PBEsol ΔSCF on r2SCAN+rVV10 geometries predicts that a surface Rh atom (bonded to 9 Rh, and to C of the adsorbate; 0.2 Å above the adsorbate-free surface's top heavy atom) beside reacted Cr(CO)6 (split into C4CrO4 (on Rh) and 2 × CO (on Rh)) on clean (111) surface of rhodium (coverage 1.01 per nm²) (remark: its lab check passed, but had no case like this; other products may be lower) has a Rh 3d5/2 binding energy (referenced to the Fermi level, calibrated to one measured line) of 307.59 eV and a rhodium 3d5/2 core-electron binding energy shift (ΔCEBE) from the same level in the substrate of 0.37 eV.